Calculated properties

With DFT-r2SCAN, we obtain for a (100)-oriented surface of IrMnSrP2 (I-4m2) (7.9 Å film) a magnetization M of 0.55 μB/atom.